DFT results

Crystal  Space group  Functional  Magnetization M [μB/atom]
cesium copper chloride CsCuCl2  P3221  r²SCAN+rVV10  0.00